## monoclinic SrWO4 (space group P2_1/c, monoclinic)
r2SCAN+U results
heat of formation: -2.77 eV/atom
measured: SrWO4 (I41/a): formation enthalpy = -393 kcal/mol (298 K)

## tetragonal NaTlTe2 (space group I-42d, tetragonal)
r2SCAN+rVV10 results
net spin moment: 0.00 μB per atom

## orthorhombic PtAl4 (space group Cmmm, orthorhombic)
DFT-r2SCAN results
heat of formation: -0.50 eV/atom

## cubic Rb2LiHgF6 (space group Fm-3m, cubic)
G₀W₀@r2SCAN results
band narrowing at EF from r2SCAN to G0W0: -6 %
occupied bandwidth from G₀W₀ on top of r²SCAN: 3.81 eV
G0W0 quasiparticle weight at the Fermi level (r2SCAN starting point): 0.33

## rhombohedral LiSc2VB4N2 (space group R-3m, rhombohedral)
DFT-r2SCAN results
heat of formation: -0.88 eV/atom

## MgScN2 (space group R-3m)
DFT-r2SCAN results
volumetric mass density: 3.66 g cm⁻³
formation energy ΔEcp relative to the most competing phases: 287 meV atom⁻¹
cohesion energy: 5.02 eV/atom
density of states at the Fermi level: 0.56 per eV per atom

## rhombohedral Zn3FeTi4O12 (space group R3, rhombohedral)
r2SCAN, at 0 K, by one route results
Ps: 118.6 μC cm⁻²

## tetragonal HgGa2SiSb4 (space group I-42m, tetragonal)
DFT-HSE06 results
computed band-gap energy: 0.47 eV